DFT results

When a fluorine dopant on a carbon site (F_C) in 4H-carborundum (space group No. 186) (4H stacking, hexagonal C position, Q = +1, F relaxed off-centre, free-carrier scattering not included, orientation-averaged) is calculated with PBEsol (partly with r2SCAN force constants) + T-matrix and Boltzmann transport (remark: the same calculation in r2SCAN missed its lab check on dopants that give free carriers; the defect's scattering is probably a little low; from a small supercell, whose images affect the defect strongly; rough, as an atom is too loosely held to be harmonic), the lattice thermal conductivity at 300 K (1e17 defects/cm³) is 420 W/(m K), the lattice thermal conductivity at 300 K (1e18 defects/cm³) is 388 W/(m K), the lattice thermal conductivity at 300 K (1e19 defects/cm³) is 284 W/(m K) and the lattice thermal conductivity at 300 K (1e20 defects/cm³) is 136 W/(m K).
When gaseous TiMe4⁺ (doublet, rearranged, cation of: tetramethyltitanium) is calculated with ωB97X-D3(BJ), the zero-point energy is 3.936 eV.
When an O atom (bonded to 1 In, 1 Ga and 2 Zn at 1.86 to 2.32 Å) in amorphous mixed oxide of indium, gallium and zinc in the atomic proportions 1:3:2 (melt-quench model no. 7, without defects) is calculated with r2SCAN with semicore states (remark: such values missed their lab check; a learned potential made the glass), the quadrupole coupling C_Q of ¹⁷O is -2.19 MHz.
When gaseous Co(acac)3 (acac: acetylacetonato) is calculated with PBE0-D3(BJ), the dipole moment is 0.04 D, the HOMO energy is -6.29 eV, the theoretical HOMO-LUMO gap is 5.30 eV, the zero-point energy is 899.6 kJ/mol, the standard entropy at 298 K is 677 J/(mol K) and the harmonic wavenumber of the strongest infrared band is 1658 cm-1.
We ran r2SCAN+rVV10 on t-Hf0.5Zr0.5O2 (space group P42/nmc) with 3.12% Ge on cation sites and 1.56% uncompensated V_O per O site (0 GPa, Zr16Hf15GeO63 quasirandom supercell, single configuration) (remark: the tetragonal cell is distorted, and is tetragonal only on average; the atoms moved further after the cell was relaxed, which leaves some stress) and found that its mean Born effective charge of Ge is 2.84 e, its mean Born effective charge of Hf is 5.29 e, its mean Born effective charge of Zr is 5.38 e and its mean Born effective charge of O is -2.67 e.
When a two-atom system of uncharged Be and Kr in free space (lowest state identified, atoms colliding head-on, vs. initial relative kinetic energy) is calculated with scalar-relativistic CCSD(T) (remark: not checked against measurements), the distance of closest approach (at 1000 eV) is 0.334 Å and the distance of closest approach (at 3000 eV) is 0.1957 Å.
When tetragonal Hf0.5Zr0.5O2 in P42/nmc with La at 6.25% and Ga at 6.25% of the cation sites and O vacancies at 3.12% of the O sites for charge neutrality (0 GPa, Hf14Zr14La2Ga2O62 quasirandom supercell, single configuration) is calculated with LDA (remark: the same calculation in r2SCAN+rVV10 missed its lab check; the tetragonal cell is distorted, and is tetragonal only on average; the cell is held, and may deform if free), the mean static permittivity (at fixed strain) is 31.6, the lowest principal static permittivity (at fixed strain) is 24.3, the middle principal static permittivity (at fixed strain) is 31.2 and the highest principal static permittivity (at fixed strain) is 39.5.
We ran r²SCAN on a Zn atom (bonded to 4 O; 2.70 Å from the defect) at interstitial H (charge +1; as a hydroxyl; nearest metals Ga at 2.4 Å, Zn at 2.5 Å, Zn at 2.7 Å, Zn at 2.7 Å and Zn at 3.2 Å) in a-InGaZnO4 at a low density of 4.75 g/cm³ (remark: not checked against measurements; a learned potential made the glass; without the cell's charged background, about 0.2 eV higher per unit of positive charge; with the core hole its sign may differ) and found that its initial-state Zn 1s binding-energy shift (relative to its element's mean in the defect-free film) is -0.25 eV and its initial-state Zn 1s binding-energy shift (relative to the same atom without the defect) is 0.26 eV.
When an aluminum-on-rhenium antisite (Al_Re) in ReAl6 (space group No. 63) is calculated with RPBE + dilute-defect thermodynamics (remark: not checked against measurements), the effective (Arrhenius) formation energy at 300 °C (stoichiometric crystal) is 1.17 eV, the effective (Arrhenius) formation energy at 300 °C (0.2 at.% excess Al) is -0.01 eV and the effective (Arrhenius) formation energy at 300 °C (0.2 at.% excess Re) is 3.00 eV.
When the reaction Si-H + NH3 → Si-NH2 + H2 of one molecule with one Si-H bond in hydrogenated amorphous silicon carbide (SiC:H) with 42% H (modelled as Si40C44H60) (at one 1.49 Å bond picked as typical, with the attacked Si bonded to 1 H, 2 C and 1 Si, and the leaving H to 1 Si) is calculated with PBE0-D3(BJ) on r2SCAN+rVV10 geometries (remark: barely checked against measurements; the glass is a bond-switching model; probably about 0.2 eV too low, to judge by coupled cluster on molecules), the transition-state energy (relative to the free gas and the empty glass) is 1.84 eV and the activation barrier (from the molecule's lowest state beside the bond) is 1.98 eV.
We ran r2SCAN+rVV10 on cubic rocksalt (B1) GaN with 12.5% scandium substitution on the cation sublattice (0 GPa, Ga42Sc6N48 quasirandom supercell, single configuration) (remark: the same calculation in HSE06 missed its lab check) and found that its theoretical band gap (counting any defect levels) is 1.67 eV.
When interstitial H near the interface of amorphous HfO2 on amorphous InGaZnO4 (1.3 Å into the amorphous HfO2 from interface 1, bonded to 1 O at charge +1, bonded to 2 Hf at charge -1, Fermi level at the VBM of amorphous InGaZnO4, against H2 molecules) is calculated with HISS (remark: one site in one model; not checked against measurements), the formation energy (charge +1) is -4.08 eV.